| Compound | Symmetry | System | Theory | Remark | Np↑ − Np↓ in the atom's PAW sphere [electrons] |
|---|---|---|---|---|---|
| monoclinic gallia | - | pair made of an aluminum-on-gallium substitution and a magnesium-on-gallium substitution, charge 0, spin 1/2, on the Ga site with 6 O at a mean 2.00 Å and the Ga site with 6 O at a mean 2.00 Å, about C1 symmetry, nucleus: O with 2 Ga at 1.86 Å and 1 Al at 1.88 Å, 2.65 Å from the atom with the most spin | HSE | - | 0.043 |
| wurtzite aluminum nitride | - | pair made of an yttrium-on-aluminum substitution and a vacant nitrogen site, charge -1, spin 1, about Cs symmetry, nucleus: N with 4 Al at 1.86 to 1.95 Å, 3.65 Å from the atom with the most spin, mean of 2 alike | HSE | the ground state is unsure | 0.032 |
| monoclinic zirconium oxide | - | pair made of a germanium-on-zirconium substitution and a vacant oxygen site, charge +1, spin 1/2, on the O site with 3 Zr at a mean 2.09 Å, about C1 symmetry, nucleus: O with 3 Zr at 2.04 to 2.21 Å, 2.81 Å from the atom with the most spin | HSE | this charge is never the stable one | 0.039 |
| α-aluminium oxide | - | pair made of a zirconium-on-aluminum substitution and hydrogen in an interstitial position, charge -2, spin 1, about C3 symmetry, nucleus: O with 4 Al at 1.84 to 2.00 Å, 3.21 Å from the atom with the most spin, mean of 3 alike | HSE | - | 0.005 |
| α-quartz silicon dioxide | - | pair made of a hafnium-on-silicon substitution and a tin-on-silicon substitution, charge -1, spin 1/2, about C1 symmetry, nucleus: O with 1 Si at 1.58 Å and 1 Sn at 2.02 Å, 2.02 Å from the atom with the most spin | HSE | a lower, rearranged state exists | 0.123 |
| monoclinic hafnium dioxide | P21/c | silver-on-hafnium substitution, charge -2, spin 1/2, about C1 symmetry, nucleus: O with 4 Hf at 2.10 to 2.27 Å, 4.47 Å from the atom with the most spin | HSE | - | 0.010 |
| B4 zinc(II) oxide | - | tellurium-on-oxygen substitution, charge +1, spin 1/2, about C1 symmetry, nucleus: O with 4 Zn at 1.95 to 2.01 Å, 3.18 Å from the atom with the most spin | HSE | - | 0.074 |
| argutite (germanium oxide) | - | pair made of an aluminum-on-germanium substitution and a nitrogen-on-oxygen substitution, charge +1, spin 1/2, about C1 symmetry, nucleus: O with 2 Ge at 1.85 to 1.87 Å and 1 Al at 1.92 Å, 2.39 Å from the atom with the most spin | HSE | this charge is never the stable one | 0.059 |
| rock salt magnesia | - | pair made of a scandium-on-magnesium substitution and a vacant magnesium site, charge +2, spin 3/2, about C2v symmetry, nucleus: O with 6 Mg at 2.09 to 2.13 Å, 5.12 Å from the atom with the most spin, mean of 2 alike | HSE | - | 0.027 |